Computed values

As6 Co5 Fe1 Ga6 O18 Sr12 (C222)
functional: DFT (r2SCAN)
magnetic moment per atom: 0.0 μB per atom

MnFe2IrO6 (Ibca)
functional: hybrid DFT (HSE06)
remark: the magnetic order is undecided
magnetic moment per atom: 0.4 μB per atom

Cu1 Ga1 Mo1 O5 (Pbca)
functional: DFT (r2SCAN)
magnetic moment per atom: 0.0 μB per atom

Cr1 Fe3 Mo4 Pt8 (P4/mmm)
functional: DFT (r2SCAN)
magnetic moment per atom: 0.4 μB per atom

Ba6 Ir5 Ni5 O30 Rb4 (R-3m)
functional: DFT (r2SCAN)
remark: the magnetic order is undecided
magnetic moment per atom: 0.3 μB per atom

Co3Cu2H3 (I4/mmm)
functional: DFT (r2SCAN)
magnetic moment per atom: 0.0 μB per atom

Nb8 O25 Tc2 (I-4)
functional: DFT (r2SCAN)
remark: the magnetic order is undecided
magnetic moment per atom: 0.0 μB per atom

ZrMnB4 (Pbam)
functional: DFT (r2SCAN)
magnetic moment per atom: 0.0 μB per atom

Cs2 Hg1 Sn1 (Cmcm)
functional: HSEsol
magnetic moment per atom: 0.0 μB per atom

Ba3ScRhBi4 (Cm)
functional: DFT (r2SCAN)
remark: the magnetic order is undecided
magnetic moment per atom: 0.0 μB per atom

InGaTe2 (I4/mcm)
functional: DFT (LDA)
magnetic moment per atom: 0.0 μB per atom

O6 Rh2 Ru1 (P4_2/mnm)
functional: DFT (r2SCAN)
remark: the magnetic order is undecided
magnetic moment per atom: 0.0 μB per atom

Ge1 In1 O1 (R-3m)
functional: DFT (r2SCAN)
magnetic moment per atom: 0.0 μB per atom

Cu1 F7 Sr1 Zn1 (P4_2/mmc)
functional: DFT (r2SCAN)
magnetic moment per atom: 0.0 μB per atom

Al2 N4 Si1 Zn1 (Pc)
functional: DFT (r2SCAN)
magnetic moment per atom: 0.0 μB per atom

antimony telluride (Sb2Te3) (Pnma)
functional: r2SCAN+rVV10
magnetic moment per atom: 0.0 μB per atom

Ag2 O3 Sr2 (P-1)
functional: DFT (r2SCAN)
magnetic moment per atom: 0.0 μB per atom

Mg2 O12 Pd3 Ti2 (C2/m)
functional: r2SCAN+U
magnetic moment per atom: 0.0 μB per atom

Au1 Cs1 Ge1 S4 (P4_2/mnm)
functional: DFT (r2SCAN)
magnetic moment per atom: 0.0 μB per atom

In6 O12 Re1 (R-3)
functional: hybrid DFT (HSE06)
magnetic moment per atom: 0.0 μB per atom

Ga2 N1 (P3m1)
functional: DFT (r2SCAN)
magnetic moment per atom: 0.0 μB per atom

orthorhombic chromium monoboride
functional: DFT (r2SCAN)
magnetic moment per atom: 0.0 μB per atom

Ag2 In1 Zn1 (P4/mmm)
functional: r2SCAN+rVV10
magnetic moment per atom: 0.0 μB per atom

Ag1 Nb1 S4 Si1 (P2_1/c)
functional: r2SCAN+rVV10
magnetic moment per atom: 0.0 μB per atom

Ga2 Ge1 Te4 (Fd-3m)
functional: r2SCAN+rVV10
magnetic moment per atom: 0.0 μB per atom

B8 Ni1 (R-3m)
functional: DFT (r2SCAN)
magnetic moment per atom: 0.0 μB per atom

Br2 Fe2 S1 (Cmcm)
functional: r2SCAN+U+rVV10
magnetic moment per atom: 0.0 μB per atom

H1 Mn3 Rh1 (Ama2)
functional: DFT (r2SCAN)
magnetic moment per atom: 0.0 μB per atom

Ga2 Ge3 Ru1 Ti3 (P2_1/c)
functional: DFT (r2SCAN)
magnetic moment per atom: 0.0 μB per atom

La4 P1 Zn5 (P-3m1)
functional: DFT (r2SCAN)
magnetic moment per atom: 0.0 μB per atom

Mg5 Se3 (I4/mmm)
functional: r2SCAN+rVV10
magnetic moment per atom: 0.0 μB per atom

Ca2La3Ge5 (P-1)
functional: DFT (r2SCAN)
magnetic moment per atom: 0.0 μB per atom